First-principles data

We ran r²SCAN+rVV10 on ScNbOSe₃ (P4₂/mmc) and found that its volume per atom is 22 Å³/atom.

We ran DFT (r2SCAN) on CuGa3O6 (P21/c) and found that its volume per atom is 10 Å³/atom.

When Co₆Ni₂B (P4/mmm) is calculated with DFT (r2SCAN), the volume per atom is 11 Å³/atom.

When MgBe₂H₆ (C2/c) is calculated with DFT (r2SCAN), the volume per atom is 9 Å³/atom.

We ran r²SCAN+U on Lu2NiO5 (P21/c) and found that its volume per atom is 11 Å³/atom.

When La2AlWN5 (C2/m) is calculated with DFT (r2SCAN), the volume per atom is 16 Å³/atom.

We ran r²SCAN+U+rVV10 on NiSnO₃ (R3̄) and found that its volume per atom is 11 Å³/atom.

When AlMo₂(BO₃)₃ (P3̄c1) is calculated with r²SCAN+U, the volume per atom is 9 Å³/atom.